Simulation summary

Al4CN2O (space group I-42m) by PBEsol+D3(BJ) -> ΔEf -1.40 eV per atom
Sc2In2AlN5 (space group R3m), R3m chemical order, 12% hetero-pairs by PBEsol -> ΔEf -0.97 eV per atom
AgRhSe2 (space group R-3m) by r2SCAN -> ΔEf -0.30 eV per atom
TiCo5As (space group P4/mmm) by PBEsol -> ΔEf -0.18 eV per atom
cubic pyrochlore calcium pyrotantalate by SCAN -> ΔEf -3.34 eV per atom
IrAuCu4 (space group Pmmm) by PBEsol -> ΔEf 0.08 eV per atom
molybdenum diphosphide (space group Cmc2_1) by MACE-MPA-0 (machine-learned potential) -> ΔEf -0.54 eV per atom
Y6N5F (space group C2/m) by optB88-vdW (remark: doubtful: it includes the strain energy of another functional's geometry) -> ΔEf -2.40 eV per atom
Ba4O2TeSe (space group Amm2) by MACE-MPA-0 (machine-learned potential) -> ΔEf -2.20 eV per atom
Ni5Pd2Zn (space group I4/mmm) by MACE-MPA-0 (machine-learned potential) -> ΔEf -0.04 eV per atom
Cu2CdGeTe4 (space group I-42m) by SCAN (remark: doubtful: it includes the strain energy of another functional's geometry) -> ΔEf -0.19 eV per atom
AgCd2AlSe4 (space group P1), P1 chemical order, 54% hetero-pairs by r2SCAN -> ΔEf -0.68 eV per atom
K2HgSe2 (space group C2/m) by HSE06 -> ΔEf -0.97 eV per atom
BaNbP2 (space group R-3m) by WC (remark: doubtful: it includes the strain energy of another functional's geometry) -> ΔEf -0.83 eV per atom
KRb5Au2Br4 (space group C2/m) by LDA (remark: doubtful: it includes the strain energy of another functional's geometry) -> ΔEf -1.30 eV per atom
Ru5Rh3 (space group Im-3m) by r2SCAN -> ΔEf 0.50 eV per atom
FeRhAg (space group P4/nmm) by PBEsol (remark: not the ground state) -> ΔEf 0.15 eV per atom
Mn3Ga4 (space group Immm) by r2SCAN (remark: doubtful: it includes the strain energy of another functional's geometry) -> ΔEf -0.06 eV per atom
Fe2Pd8Ga (space group C2/m) by PBEsol -> ΔEf -0.21 eV per atom
CdLa2MnO6 (space group R3), R3 chemical order, 43% hetero-pairs by r2SCAN -> ΔEf -2.70 eV per atom
SnV2S5Te (space group P3m1) by MS2 (remark: doubtful: it includes the strain energy of another functional's geometry) -> ΔEf -0.54 eV per atom
Ag3O2 (space group R-3m) by MACE-MPA-0 (machine-learned potential) -> ΔEf -0.10 eV per atom
B2CSe (space group I-42d) by r2SCAN -> ΔEf 0.02 eV per atom
LiCu8 (space group I4/mmm) by HSE06 -> ΔEf -0.01 eV per atom
Pb3Ge5 (space group R3m) by rSCAN (remark: doubtful: it includes the strain energy of another functional's geometry) -> ΔEf 0.20 eV per atom
Sc4IrCu3 (space group P4/mmm) by AM05 -> ΔEf -0.42 eV per atom
Bi2Sb4O8BrCl (space group I4/mmm) by PBEsol -> ΔEf -1.31 eV per atom
PbSiGe2 (space group Amm2) by r2SCAN -> ΔEf 0.19 eV per atom
WSb2 (space group Pnnm) by LAK -> ΔEf 0.52 eV per atom
Sc2FeCo3 (space group R-3m) by MACE-MPA-0 (machine-learned potential) -> ΔEf -0.34 eV per atom
Mg2TiPb (space group P4/mmm) by MACE-MPA-0 (machine-learned potential) -> ΔEf 0.01 eV per atom
HfZrMoN2 (space group Cm) by r2SCAN+rVV10 (remark: doubtful: it includes the strain energy of another functional's geometry) -> ΔEf -1.49 eV per atom